DFT results

amorphous InGaZnO4, Zn atom (bonded to 4 O; 3.87 Å from the defect) at an O vacancy holding one H (charge -1; as H on metal; the missing O was bonded to 1 In, 1 Ga and 2 Zn; nearest metals Ga at 1.7 Å, Zn at 2.0 Å, Zn at 2.4 Å, In at 3.1 Å and Ga at 3.2 Å) | r2SCAN (remark: such values missed their lab check; a learned potential made the glass; it may ionize in a larger cell; metals trap two of the electrons, and in HSE06 such forms are almost never as stable as charge +1) | quadrupole coupling C_Q of ⁶⁷Zn 21.2 MHz | field-gradient asymmetry η 0.77